DFT results

Formula	Space group	Method	Result
LiMn2AsO6	R3, rhombohedral	r2SCAN+U	theoretical smallest direct gap 1.62 eV
Rb2MnI4	P21/m, monoclinic	r2SCAN+U	E_f -1.37 eV/atom
Li3SF	P63/mmc	r2SCAN	volume per atom 13.7 Å³ per atom
CoMn2TcO6	P21/c, monoclinic	r2SCAN+U	D_calc 5.71 g cm⁻³; D(E_F) 0.043 per eV per atom